First-principles data

ScVO4 (P2/c), (010) surface by r²SCAN => ionization potential (IP) 7.9 eV